Simulation summary

Calculations on Al(C2H5)3Cl* → Al(C2H5)2Cl* + C2H5* on Al-terminated θ-CuAl2(001) with r2SCAN+rVV10//rev-vdW-DF2 (remark: the same calculation in rev-vdW-DF2 missed its lab check) yield an energy barrier for the surface reaction from the adsorbed initial state of 0.41 eV. Calculations on CH3CHCHCCH* → CH3CCHCCH* + H* on Al/Ir-terminated IrAl(110) with RPBE//rev-vdW-DF2 yield an energy barrier for the surface reaction from the adsorbed initial state of 0.77 eV and an apparent activation energy relative to the gas-phase reactant of -0.75 eV. With optB88-vdW//rev-vdW-DF2, we obtain for the reaction WH(Cp)* → WH* + (Cp)* on W(110) (remark: the same calculation in rev-vdW-DF2 missed its lab check) an energy barrier for the surface reaction from the adsorbed initial state of 0.72 eV. Calculations on breakdown of MoO(C2H5)Cl3 already adsorbed on molybdenum (110) into MoOCl3* and C2H5* with rev-vdW-DF2 (remark: this method missed its lab check; only an estimate, as no saddle converged) yield an energy barrier for the surface reaction from the adsorbed initial state of 0.32 eV. Calculations on the reaction cyclo[C(CHC)CHCHCHCH]* → CHCHCHC(CH)CHC* on Rh(111) precovered with 4.0 CO per nm² (supercell area of 1.01 nm²) with r2SCAN+rVV10//rev-vdW-DF2 (remark: the same calculation in rev-vdW-DF2 missed its lab check on clean surfaces' barriers; the slab's lower magnetic state isn't used) yield an energy barrier for the surface reaction from the adsorbed initial state of 1.17 eV, a reverse activation barrier from the adsorbed product of 0.54 eV and a change in apparent activation energy relative to the clean surface, both measured from the gas phase of -0.21 eV. Calculations on the cleavage of chain-like *C6 into *CCCC and *C2 on the Al-terminated (100) facet of RuAl (chain-C6: a chain of bare carbon atoms) with optB88-vdW//rev-vdW-DF2 (remark: the same calculation in rev-vdW-DF2 missed its lab check) yield an energy barrier for the surface reaction from the adsorbed initial state of 1.58 eV. Calculations on loss of one Cl atom from adsorbed SiClCH3 to the surface, forming SiCH3* and Cl*, on Si-terminated MoSi2(112) in the tetragonal phase with rev-vdW-DF2 (remark: this method missed its lab check) yield an energy barrier for the surface reaction from the adsorbed initial state of 0.30 eV. Calculations on the reaction SiH2F2* → SiHF2* + H* on Si-terminated CoSi2(111) with optB88-vdW//rev-vdW-DF2 (remark: the same calculation in rev-vdW-DF2 missed its lab check; the saddle is mainly another motion than the bond's breaking) yield an energy barrier for the surface reaction from the adsorbed initial state of 0.44 eV and an apparent activation energy relative to the gas-phase reactant of 0.16 eV. Calculations on the reaction Al(C2H5)Cl2* → AlCl2* + C2H5* on Al-terminated Al3Ta(110) with RPBE//rev-vdW-DF2 (remark: the saddle is mainly another motion than the bond's breaking) yield an energy barrier for the surface reaction from the adsorbed initial state of 0.68 eV and an apparent activation energy relative to the gas-phase reactant of -0.40 eV. With optB88-vdW//rev-vdW-DF2, we obtain for the reaction Ni(iPr-amd)2* → Ni(iPr-amd)* + iPr-amd* on Ni/Si-terminated NiSi(111) (iPr-amd: N,N'-diisopropylacetamidinate) (remark: the same calculation in rev-vdW-DF2 missed its lab check; the barrier may be far too high, as the path may not begin at the reactant's lowest pose) an energy barrier for the surface reaction from the adsorbed initial state of 0.91 eV and an apparent activation energy relative to the gas-phase reactant of -2.89 eV. With RPBE//rev-vdW-DF2, we obtain for Ta(NH3)Cl* → Ta(NH3)* + Cl* on the N-terminated ε-TaN(10-11) surface an energy barrier for the surface reaction from the adsorbed initial state of 0.78 eV. Calculations on the reaction Ti(CH3CH(CH2)CH3)I3* → TiI3* + CH3CH(CH2)CH3* on Al-terminated Al3Ti(110) with rev-vdW-DF2 (remark: this method missed its lab check; the program warned about an electronic state) yield an energy barrier for the surface reaction from the adsorbed initial state of 0.40 eV.